DFT results

Task: estimate the r²SCAN result for interstitial Au in 3C-SiC (F-43m).
Answer: closest gold–carbon distance, charge state +1 2.06 Å